Computed values

Q: What does DFT (r2SCAN) give for cubic BN (F-43m) with Se on 6.25% of the N sites (5.3×10²¹ cm⁻³) (periodic array of neutral dopants, at the undoped r2SCAN lattice, no spin-orbit coupling) (remark: the same calculation in HSE06 missed its lab check; the Fermi level is uncertain)?
A: The Fermi level above the valence band edge is 5.269 eV.

Task: estimate the LAK on r²SCAN geometries result for MgZnO2 (Pmc21) with Zr on 6.25% of the Mg sites (1.3×10²¹ cm⁻³) (ordered alloy, periodic array of neutral dopants, at the undoped r2SCAN lattice, no spin-orbit coupling) (remark: the same calculation in HSE06 missed its lab check).
Answer: Fermi level above the valence band edge 4.335 eV, rise of the absorption edge 1.507 eV, optical effective mass of the electrons 0.613 m_e and unscreened plasma energy 2.44 eV